| compound | space group | system | functional | remark | result |
|---|---|---|---|---|---|
| YTaN2O | Ima2 | - | DFT (PBEsol) | - | bulk elastic modulus 225 GPa |
| ZrVNb2 | Imm2 | - | MACE-MPA-0 (machine-learned potential) | - | mixing enthalpy with respect to Fd-3m VNb and Fd-3m ZrNb 19.43 meV per atom |
| CsAgLi2Sn2S4 | Cm | on the lattice of CsKLi2Sn2S4 | HSE06 hybrid DFT | without LO-TO splitting | highest phonon wavenumber at q = 0 (without LO–TO splitting) 467 cm-1 |
| TiRu2PtAl2 | Cmmm | - | vdW-DF3-opt2 | - | calculated energy gap 0.00 eV |
| Ag2AlAsS4 | P1 | (001)-plane biaxial strain: +2.4%, cell clamped out of plane | HISS | doubtful: the cells may differ in a second way, such as a distortion that only some of them made, so their differences needn't come from the stated change | calculated minimum direct band gap 3.289 eV; energy difference ΔE with respect to the unstrained lattice 0.649 meV per atom; average in-plane stress (tensile positive) 0.479 GPa |
| HfNi2P2 | P-3m1 | - | r2SCAN meta-GGA | - | E_f -0.94 eV/atom |
| LiFeHf2O6 | R3 | - | HSE06 hybrid DFT | - | total magnetic moment per atom 0.50 Bohr magnetons per atom |
| SnPb3S3Se | R3m | - | DFT (PBEsol) | - | E_f -0.53 eV/atom |
| CoGaGe | F-43m | - | HSE06 hybrid DFT | doubtful: it includes the strain energy of another functional's geometry | E_f 0.02 eV/atom |
| Rb2Li2TeSe | Imma | - | r2SCAN meta-GGA | - | electron band mass 0.28 m_e |
| AgCuIn | I4mm | (100)-plane biaxial strain: -3% | WC | - | volume per atom 16.6 Å^3/atom |
| BeCd3SeTe3 | Pmm2 | - | DFT (PBEsol) | - | calculated energy gap 0.80 eV |
| TiVP | Pmmn | - | HSE06 hybrid DFT | doubtful: it includes the strain energy of another functional's geometry | E_f -1.22 eV/atom |
| HfVTa4Nb4 | P-1 | - | PET-OMAD-S (machine-learned potential) | - | E_f 0.05 eV/atom |
| Hg2Zn3S4Se | R3m | - | mBEEF | doubtful: it includes the strain energy of another functional's geometry | E_f -0.54 eV/atom |
| Ti2Li | I4/mmm | - | rVV10 | - | electronic DOS in a window of about ±0.2 eV centered on the Fermi energy 0.876 states/eV per atom; mean Fermi speed 2.813 10⁵ m/s |